{"formula": "intermetallic Zr2Cu5Al", "sg": "Pbam, No. 55", "xc": "r²SCAN", "energy of formation [eV/atom]": -0.23}
{"formula": "Li3Cr2O5 (lithium chromium oxide)", "sg": "P-1, No. 2", "xc": "r²SCAN+U", "energy of formation [eV/atom]": -2.30}
{"formula": "intermetallic Mg4Ni2Sn5", "sg": "P2/m, No. 10", "xc": "r²SCAN", "energy of formation [eV/atom]": -0.08}
{"formula": "Cr2TaTe6 (chromium tantalum telluride)", "sg": "C2/m, No. 12", "xc": "r²SCAN+rVV10", "energy of formation [eV/atom]": -0.39}
{"formula": "intermetallic Sc4Co2PdZn", "sg": "R-3m, No. 166", "xc": "r²SCAN", "energy of formation [eV/atom]": -0.46}
{"formula": "intermetallic Sc2CoNi", "sg": "Amm2, No. 38", "xc": "r²SCAN", "energy of formation [eV/atom]": -0.26}
{"formula": "CsTlRhCl6", "sg": "P312", "xc": "r²SCAN+rVV10", "energy of formation [eV/atom]": -1.22}
{"formula": "intermetallic Y2Fe5Al5", "sg": "Pmmm, No. 47", "xc": "r²SCAN", "energy of formation [eV/atom]": -0.27}
{"formula": "KBa4Np3O12 (potassium barium neptunium oxide)", "sg": "Im-3m, No. 229", "xc": "r²SCAN", "energy of formation [eV/atom]": -3.17}
{"formula": "intermetallic MnCuAl2", "sg": "P4/mmm, No. 123", "xc": "r²SCAN", "energy of formation [eV/atom]": -0.28}
{"formula": "intermetallic WCo3", "sg": "P-6m2, No. 187", "xc": "r²SCAN", "energy of formation [eV/atom]": 0.30}
{"formula": "Ca2HgTe4O10Cl2", "sg": "P-1, No. 2", "xc": "r²SCAN", "energy of formation [eV/atom]": -1.58}
{"formula": "Ca6Ag5Sb (calcium silver antimonide)", "sg": "Immm, No. 71", "xc": "r²SCAN", "energy of formation [eV/atom]": -0.45}
{"formula": "intermetallic Y2Ir2Sn", "sg": "Immm, No. 71", "xc": "r²SCAN", "energy of formation [eV/atom]": -0.89}
{"formula": "GaTi5S8 (gallium titanium sulfide)", "sg": "Cm, No. 8", "xc": "r²SCAN", "energy of formation [eV/atom]": -1.46}
{"formula": "TlCuInF6 (thallium copper indium fluoride)", "sg": "Imma, No. 74", "xc": "r²SCAN+U", "energy of formation [eV/atom]": -2.31}